r2SCAN+rVV10 gives the (01-18) facet of Cd1 Hg1 Te2 (#160) a surface energy of 0.31 J/m².

r2SCAN predicts that S1 Sc3 Se2 (#71) has a magnetic moment of 0.00 μB per atom.